Simulation summary

| crystal | symmetry | theory | remark | ω_max(Γ) [1/cm] |
|---|---|---|---|---|
| MnFe2 | P-3m1, trigonal | MACE-MPA-0 (machine-learned potential) | without LO-TO splitting | 228 |
| Re2Al | I4/mmm, tetragonal | PBE | without LO-TO splitting | 340 |